DFT results

monoclinic vanadium tetraphosphide (space group C2/c, monoclinic) was studied in DFT (r2SCAN), where its energy offset ΔE to the next same-spin valence band equals 0.01 eV.
Within r²SCAN+rVV10, OsCl2F2 (space group Cmmm) is found to have an energy offset ΔE to the next same-spin valence band of 0.02 eV.